Q: What does r2SCAN-D4//ωB97X-D3(BJ) give for the gas-phase dissociative electron attachment e⁻ + CoCl2(NMe3) → CoCl2⁻ + NMe3 (remark: not checked against measurements)?
A: The thermochemical threshold at 0 K is -1.20 eV.

Task: estimate the LAK on r2SCAN geometries result for an O atom (neighbours Zn at 1.96 Å (which has 3 O), Zn at 1.97 Å (4 O), In at 2.11 Å (5 O), In at 2.16 Å (5 O); 2.71 Å from the defect) at an O vacancy (charge 0; the missing O was bonded to 2 In and 2 Zn; nearest metals Zn at 1.7 Å, In at 1.8 Å, In at 2.0 Å, Zn at 2.4 Å and Zn at 3.1 Å) in In-Ga-Zn oxide (amorphous, 5:1:6 metal atomic ratio) (remark: such values missed their lab check; a learned potential made the glass).
Answer: ¹⁷O quadrupolar coupling constant C_Q 1.77 MHz and electric-field-gradient (EFG) asymmetry η 0.69